At the DFT (r2SCAN) level, orthorhombic Ag4F3 [Amm2] shows a states at the Fermi level per eV per atom of its element (Ag 4d) of 0.22 and a states at the Fermi level per eV per atom of its element (F 2p) of 0.15.

At the DFT (r2SCAN) level, CaMgAu4 [P6/mmm] shows a states at the Fermi level per eV per atom of its element (Ca 3d) of 0.34 and a states at the Fermi level per eV per atom of its element (Au 5d) of 0.058.

According to r2SCAN+rVV10, Ag2AlGeSe4 [I-4] has a states at the Fermi level per eV per atom of its element (Ag 4d) of 0.068, a states at the Fermi level per eV per atom of its element (Al 3p) of 0.10, a states at the Fermi level per eV per atom of its element (Ge 4s) of 0.64, a states at the Fermi level per eV per atom of its element (Ge 4p) of 0.017 and a states at the Fermi level per eV per atom of its element (Se 4p) of 0.43.

At the DFT (r2SCAN) level, hexagonal CaMgAu [P-62m] shows a states at the Fermi level per eV per atom of its element (Ca 3d) of 0.53 and a states at the Fermi level per eV per atom of its element (Au 5d) of 0.041.

According to DFT (r2SCAN), Mg3PdPt2In3 [P-62m] has a states at the Fermi level per eV per atom of its element (Pd 4d) of 0.12, a states at the Fermi level per eV per atom of its element (Pt 5d) of 0.19, a states at the Fermi level per eV per atom of its element (In 5s) of 0.088 and a states at the Fermi level per eV per atom of its element (In 5p) of 0.45.

According to DFT (r2SCAN), tetragonal Ti3Mn5B2 [P4/mbm] has a states at the Fermi level per eV per atom of its element (Ti 3d) of 0.42, a states at the Fermi level per eV per atom of its element (Mn 3d) of 0.50 and a states at the Fermi level per eV per atom of its element (B 2p) of 0.084.

According to DFT (r2SCAN), tetragonal Ca4MgIn5 [P4/mmm] has a states at the Fermi level per eV per atom of its element (Ca 3d) of 0.32, a states at the Fermi level per eV per atom of its element (In 5s) of 0.051 and a states at the Fermi level per eV per atom of its element (In 5p) of 0.48.

According to DFT (r2SCAN), FeCoP2 [Pmn21] has a states at the Fermi level per eV per atom of its element (Fe 3d) of 0.49, a states at the Fermi level per eV per atom of its element (Co 3d) of 0.24 and a states at the Fermi level per eV per atom of its element (P 3p) of 0.083.

At the DFT (r2SCAN) level, YNb6Sn6 [P6/mmm] shows a states at the Fermi level per eV per atom of its element (Y 4d) of 0.11, a states at the Fermi level per eV per atom of its element (Nb 4d) of 0.27, a states at the Fermi level per eV per atom of its element (Sn 5s) of 0.009 and a states at the Fermi level per eV per atom of its element (Sn 5p) of 0.064.

According to DFT (r2SCAN), Sr2CuGe3 [Fmmm] has a states at the Fermi level per eV per atom of its element (Sr 4d) of 0.15, a states at the Fermi level per eV per atom of its element (Cu 3d) of 0.034, a states at the Fermi level per eV per atom of its element (Ge 4s) of 0.002 and a states at the Fermi level per eV per atom of its element (Ge 4p) of 0.13.

At the DFT (r2SCAN) level, cubic Ca19Ag8N7 [Fm-3m] shows a states at the Fermi level per eV per atom of its element (Ca 3d) of 0.41, a states at the Fermi level per eV per atom of its element (Ag 4d) of 0.032 and a states at the Fermi level per eV per atom of its element (N 2p) of 0.16.

According to DFT (r2SCAN), trigonal Nb3Mn8Ru [P3m1] has a states at the Fermi level per eV per atom of its element (Nb 4d) of 0.73, a states at the Fermi level per eV per atom of its element (Mn 3d) of 0.43 and a states at the Fermi level per eV per atom of its element (Ru 4d) of 0.56.

According to DFT (r2SCAN), orthorhombic In3Ga4Sn4 [Amm2] has a states at the Fermi level per eV per atom of its element (In 5s) of 0.13, a states at the Fermi level per eV per atom of its element (In 5p) of 0.28, a states at the Fermi level per eV per atom of its element (Ga 4s) of 0.11, a states at the Fermi level per eV per atom of its element (Ga 4p) of 0.27, a states at the Fermi level per eV per atom of its element (Sn 5s) of 0.080 and a states at the Fermi level per eV per atom of its element (Sn 5p) of 0.41.

According to DFT (r2SCAN), monoclinic ScPd8Ag2 [C2/m] has a states at the Fermi level per eV per atom of its element (Sc 3d) of 0.18, a states at the Fermi level per eV per atom of its element (Pd 4d) of 0.76 and a states at the Fermi level per eV per atom of its element (Ag 4d) of 0.081.

According to DFT (r2SCAN), Sc3ZrAg2 [P4/mmm] has a states at the Fermi level per eV per atom of its element (Sc 3d) of 0.90, a states at the Fermi level per eV per atom of its element (Zr 4d) of 1.20 and a states at the Fermi level per eV per atom of its element (Ag 4d) of 0.052.

According to DFT (r2SCAN), EuAl2Ge [Pnma] has a states at the Fermi level per eV per atom of its element (Eu 5d) of 0.15, a states at the Fermi level per eV per atom of its element (Eu 4f) of 0.14, a states at the Fermi level per eV per atom of its element (Al 3p) of 0.050, a states at the Fermi level per eV per atom of its element (Ge 4s) of 0.008 and a states at the Fermi level per eV per atom of its element (Ge 4p) of 0.066.